Calculated properties

transition-state theory on HSE06-D3(BJ)//r²SCAN+rVV10 gives the reaction O-Ru(EtCp)* + H2O + H2O → O-Ru(OH)* + EtCpH + H2O (co-reactant's ligand exchange; following O-H* + Ru(EtCp)(dmpd) → O-Ru(EtCp)* + Hdmpd; the grafted Ru is bonded to one O and one OH of the surface; dmpd = 2,4-dimethylpentadienyl) on α-cristobalite SiO2(101) with single silanols (one OH per surface Si) at 4.9 per nm² (1.63 nm² simulation cell) (remark: r2SCAN+rVV10 missed its lab check on barriers; a lower path may exist; a spin crossing wasn't calculated; the products lie above the transition state) a log10 of the rate constant in s⁻¹ from the adsorbed state at 100 °C of -6.3, a log10 of the rate constant in s⁻¹ from the adsorbed state at 200 °C of -2.3, a log10 of the rate constant in s⁻¹ from the adsorbed state at 300 °C of 0.3 and a log10 of the rate constant in s⁻¹ from the adsorbed state at 400 °C of 2.1.